Ag₂CaTeSe₄ in Imma by PET-OMAD-S (machine-learned potential) → shear modulus (Hill average) 19.57 GPa, Young's modulus (Hill average) 52.94 GPa, Poisson's ratio (Hill average) 0.353, longitudinal speed of sound in a polycrystal 3.675 km/s, transverse speed of sound in a polycrystal 1.753 km/s, elastic Debye temperature 207.0 K
MnMgGe in P4/nmm by PBEsol → formation energy -0.21 eV per atom
KCs₂HSe₂O₈ in C2/m by HISS → theoretical band gap 7.14 eV
CdTlAsBr₆ in P312 by SevenNet-l3i5 (machine-learned potential) → elastic constant C44 5.31 GPa, Poisson's ratio (Hill average) 0.316, longitudinal speed of sound in a polycrystal 2.083 km/s, transverse speed of sound in a polycrystal 1.080 km/s, elastic Debye temperature 108.8 K
Sn₃Si₁₃ in R3m, neutral V_Si defect (site 1 of 13), 48-atom host supercell by r²SCAN → mean outward shift of the defect site's first shell of neighbours -0.355 Å, largest shift of a host atom 0.430 Å
NiCoSi (110) surface in Pnma, film 7.3 angstroms in thickness by r²SCAN → work function 4.66 eV
Mg2Zn3S5 in Imm2, (100) surface, 7.7 Å film by LDA+U (remark: doubtful: it includes the strain energy of another functional's geometry) → surface energy 0.65 J/m²
Al₂Ga₅As₅Sb₂ in Cm, neutral V_Sb defect (next to 4 Ga), 42-atom host supercell by r²SCAN (remark: doubtful: the moment doesn't fit the electron count, so bands are partly filled on this k-mesh) → net spin moment of the cell 0.513 μB, largest spin moment on one atom 0.056 μB
Zn₂EuSiGe in Cmcm by PBEsol+D3(BJ)+U (remark: doubtful: it includes the strain energy of another functional's geometry) → energy of mixing from EuZn2Si2 and EuZn2Ge2 in the I4/mmm structure 2.788 meV/atom
Y2IrNi in Fm-3m, (110) surface, 11.9 Å film by r²SCAN → mean distance to the nearest neighbour 2.847 Å, distance between the film's outermost nuclei 9.701 Å, shortest distance between two atoms 2.730 Å
β-B₃Si, Cl_B defect (site 2 of 4), sublattice concentration 1/48 by B1WC → theoretical gap between filled and empty levels 0.951 eV
Ag₃SeF₂ (010) surface in Immm, film 10.3 angstroms in thickness by TM → density of states within about 0.2 eV of the Fermi level 0.261 states/eV per atom
ZnCd₃O₄ in Cmmm, neutral V_O defect (next to 4 Cd and 2 Zn), 32-atom host supercell, chemical potentials taken from the elemental phases by r2SCAN+D3(BJ)-ATM (remark: doubtful: it includes the strain energy of another functional's geometry) → formation energy 3.29 eV
Cr3Ir in Pm-3n by PBEsol → density of states within about 0.4 eV of the Fermi level 1.365 states/eV per atom
ε-Fe, Zn_Fe defect, sublattice concentration 1/36 by r²SCAN (remark: doubtful: it includes the strain energy of another functional's geometry) → substitution energy -5.30 eV
PdNaPS₄ in Fmmm, neutral P_S defect, 28-atom host supercell by PBEsol → net spin moment of the cell 1 μB, largest spin moment on one atom 0.223 μB
HfCuP₂ in P4/nmm by PBEsol → bulk modulus 154 GPa
FeCaB in P4/nmm by SCAN+rVV10 → density of states within about 0.4 eV of the Fermi level 0.549 states/eV per atom, spin polarisation near the Fermi level -41.98 %, largest spin moment on one atom 1.178 μB
BaSi₂ in P4₃32, Na_Si defect, sublattice concentration 1/16 by r²SCAN (remark: doubtful) → substitution energy 1.00 eV
LiNbO3-type TiMgO₃, In_Mg defect, sublattice concentration 1/8 by r²SCAN → lattice constant a 5.103 Å, lattice constant c 13.78 Å, mean distance from the doped site to its 6 nearest neighbours 2.165 Å, change in volume per atom 1.755 %
YSc4Ir5 in P4/mmm by PBEsol → bulk modulus 174 GPa
TaCaSr₂O₆ in P2₁/c, Y_Ca defect, sublattice concentration 1/4 by r2SCAN+SOC → density of states within about 0.4 eV of the Fermi level 0.921 states/eV per atom
Au₃Yb₇ in P6₃mc, La_Yb defect (site 1 of 3), sublattice concentration 1/28 by r²SCAN (remark: doubtful: two programs disagree under PBEsol) → density of states within about 0.4 eV of the Fermi level 6.271 states/eV per atom
Au₂CaBa in Fm3̄m by PET-MAD-S 1.6 (machine-learned potential) → volume 28.1 Å³ per atom
TlCaSbCl₆ (112̄0) surface in P312, film 10.5 angstroms in thickness by HSE06 → theoretical band gap 3.98 eV
AuCaSrO₂Cl in P2/m by HSE06 → volume 20.7 Å³ per atom
LaAu2AgAl2 in P-3m1, (10-10) surface, 11.5 Å film by r²SCAN → surface energy 1.36 J/m²
ZrCo4Ge6 in I-42m, (001) surface, 12.8 Å film by LDA (remark: doubtful: it includes the strain energy of another functional's geometry) → surface energy 1.72 J/m²
RuSbAs (010) surface in P2₁/c, film 6.4 angstroms in thickness by HSE06 → ionization potential 5.25 eV
CuBa₂O₂IBr in I4mm by mTASK → theoretical band gap 0.00 eV
TaHfN in P4/nmm, Bi_Ta defect, sublattice concentration 1/8 by HSE06 (remark: doubtful: it includes the strain energy of another functional's geometry) → substitution energy 3.35 eV
Mo₃Ta₂ (110) surface in P4/mmm, film 6.7 angstroms in thickness by LDA → density of states within about 0.2 eV of the Fermi level 1.086 states/eV per atom